First-principles data

* SrYAgSe$_{3}$ (space group P2$_{1}$/m, monoclinic): r2SCAN+rVV10 shifted to the HSE06 gap refractive index at long wavelengths 2.53, electronic permittivity 6.41, refractive index at 589 nm 2.77, birefringence at long wavelengths 0.021, birefringence at 589 nm 0.101, onset of direct absorption at 1 per μm 2.32 eV
* Sr2AlSbO6 (space group Fm-3m): r2SCAN shifted to the HSE06 gap refractive index at long wavelengths 1.86, electronic permittivity 3.48, refractive index at 589 nm 1.89, Abbe number 52, onset of direct absorption at 1 per μm 4.95 eV, computed onset above band gap 0.82 eV